Calculated properties

Formula & System & Theory & Remark & Result \\
\hline
α-cristobalite SiO$_{2}$(101) with a single-silanol density of 4.9 nm⁻² & band of the O-H stretch of weakly hydrogen-bonded OH bonded to Si (the lower in wavenumber of 2 such; one mode per cell) at the reacting site before the step Ge-O-H* + HfCl4 → Ge-O-HfCl3* + HCl (earlier: GeCl4 binds at O-H and loses Cl as HCl, then H2O replaces the grafted group's Cl with OH, releasing HCl (three times)), 1.6 nm² cell & DFT-PBEsol & not checked against measurements; rough, from few k-points & in-plane infrared intensity I$_{x}$ + I$_{y}$ per cell 540 km/mol \\
β-Si$_{3}$N$_{4}$(0001) covered with NH$_{2}$ (6.0 nm⁻²) and NH (6.0 nm⁻²) & band of the antisymmetric N-H stretch of weakly hydrogen-bonded NH2 bonded to Hf and Si (one mode per cell) at the reacting site before the step N-Hf(NH2)(NMe2)2* + NH3 → N-Hf(NH2)2(NMe2)* + HNMe2 (earlier: Hf(NMe2)4 binds at N-H and loses NMe2 as HNMe2, then NH3 replaces the grafted group's NMe2 with NH2, releasing HNMe2), 1.5 nm² cell & DFT-PBEsol & not checked against measurements & absolute IR intensity A per cell (E-field perpendicular to the surface) 0.5 km/mol \\
otherwise hydrogen-covered silicon (110) face & band of the antisymmetric Si-H stretch of SiH2 bonded to Cl and Ge (one mode per cell) at the reacting site after the step SiH2Cl2(g) → SiH2Cl* + Cl* (at two bonded surface atoms (bare Ge and bare Ge)), 1.3 nm² cell & r2SCAN+rVV10 & not checked against measurements; the product may have lower forms & absolute IR intensity A per cell (E-field perpendicular to the surface) 0.1 km/mol \\